DFT results

## Mn2Te2Se (C2/m)
r²SCAN+rVV10 results
cell volume per atom: 23.9 A^3/atom

## Ti2VMn (Fm-3m), (110) surface
DFT (r2SCAN) results
E<sub>vac</sub> − E<sub>F</sub>: 4.44 eV

## VPdAu (Imm2, no. 44)
DFT (r2SCAN) results
D<sub>calc</sub>: 12.67 g/cc
formation energy ΔE<sub>cp</sub> relative to the most competing phases: -22 meV per atom
cohesive energy E<sub>c</sub>: 4.33 eV atom⁻¹
density of states at the Fermi energy: 0.32 per eV per atom

## Sc2S3 (R-3m)
r²SCAN+rVV10 results
cell volume per atom: 21.3 A^3/atom

## PmTaBr<sub>8</sub> (P2<sub>1</sub>/c, no. 14)
r²SCAN+rVV10 results
cell volume per atom: 31.5 A^3/atom

## NbRuIn2Sn3 (Cmce)
DFT (r2SCAN) results
D<sub>calc</sub>: 8.07 g/cc
formation energy ΔE<sub>cp</sub> relative to the most competing phases: 126 meV per atom
cohesive energy E<sub>c</sub>: 3.95 eV atom⁻¹
density of states at the Fermi energy: 0.47 per eV per atom

## Fe<sub>3</sub>ScO<sub>6</sub> (C2/c, no. 15)
DFT (r2SCAN) results
energy gain of noncollinear order over the lowest collinear state: 0.0 meV per magnetic atom
noncollinear stabilization energy with the crystal structure held fixed: 0.0 meV per magnetic atom
energy gain of noncoplanar order over the lowest coplanar or collinear state: 0.0 meV per magnetic atom
E(trial's own order) − E(lowest order found, collinear or not): 0.0 meV per magnetic atom
net magnetization per magnetic atom after relaxation of the spin directions: 0.00 Bohr magnetons
magnetisation with non-collinear order allowed: 0.00 T

## Ag<sub>3</sub>VO<sub>4</sub> (R-3, no. 148)
DFT (r2SCAN) results
net spin moment: 0.00 Bohr magnetons per atom

## LaFeZn<sub>2</sub>Ga<sub>4</sub> (P-4m2, no. 115)
DFT-PBEsol results
net spin moment: 0.00 Bohr magnetons per atom

## Ga<sub>5</sub>Ge<sub>2</sub>Bi (R-3m, no. 166)
DFT (r2SCAN) results
D<sub>calc</sub>: 5.73 g/cc
formation energy ΔE<sub>cp</sub> relative to the most competing phases: 46 meV per atom
cohesive energy E<sub>c</sub>: 2.99 eV atom⁻¹

## PtAu<sub>2</sub>O<sub>5</sub> (Cmmm, no. 65)
DFT (r2SCAN) results
theoretical band gap: 0.32 eV

## TiMoMnRu3Ga2 (Cmme), (010) surface
DFT-PBEsol results
surface energy: 2.45 J/m^2

## SrRhCu (Imma, no. 74)
PBEsol+DMFT at 600 K with a fixed double counting results
magnetic-ion share of the DMFT DOS at the gap edge where that share is smaller (0 if gapless or if a wide band sets the gap): 0.00 %

## Mn3Te4 (Cmmm)
DFT (r2SCAN) results
energy of the lowest non-ferromagnetic order relative to the ferromagnetic state: 31 meV per magnetic atom

## Zn<sub>6</sub>Mn<sub>2</sub>As<sub>2</sub>Te<sub>5</sub> (I-4m2, no. 119), (0 0 1) face
r²SCAN+rVV10 results
surface energy: 0.59 J/m^2

## ZrFe<sub>5</sub>Ge (P4/nmm, no. 129)
DFT (r2SCAN) results
cell volume per atom: 13.9 A^3/atom

## In2V2Te5 (P63/mmc)
r²SCAN+rVV10 results
maximum magnetic moment on an individual atom: 2.14 Bohr magnetons
magnetisation μ<sub>0M</sub>: 0.00 T
absolute DOS spin polarization at E<sub>F</sub>: 0.00 %
energy of the lowest non-ferromagnetic order relative to the ferromagnetic state: -23 meV per magnetic atom

## HgTeO<sub>2</sub>F<sub>2</sub> (Cmcm, no. 63)
hybrid DFT (HSE06) results
theoretical direct band gap: 4.77 eV
theoretical SOC-corrected band gap: 4.68 eV

## Cu<sub>2</sub>ZnAs<sub>2</sub>S<sub>3</sub> (Amm2, no. 38)
DFT (r2SCAN) results
compression modulus: 75 GPa

## CaLuCo<sub>2</sub>C<sub>2</sub> (P-4m2, no. 115)
DFT (r2SCAN) results
compression modulus: 112 GPa

## Ni<sub>2</sub>Pd<sub>3</sub>Cu<sub>2</sub>Au (P4mm, no. 99)
DFT (r2SCAN) results
D<sub>calc</sub>: 11.83 g/cc
formation energy ΔE<sub>cp</sub> relative to the most competing phases: 39 meV per atom
cohesive energy E<sub>c</sub>: 4.15 eV atom⁻¹
density of states at the Fermi energy: 0.52 per eV per atom

## Bi<sub>2</sub>CrSbS<sub>6</sub> (P2<sub>1</sub>/m, no. 11)
r²SCAN+rVV10 results
net spin moment: 0.00 Bohr magnetons per atom

## RaHfO<sub>3</sub> (Pm-3m, no. 221)
derived from the RPA on formation and cohesion (on r²SCAN's orbitals) results
RPA-calculated energy of formation per atom of oxygen: -5.98 eV

## ScSiBi<sub>4</sub> (C2/m, no. 12)
r²SCAN+rVV10 results
net spin moment: 0.00 Bohr magnetons per atom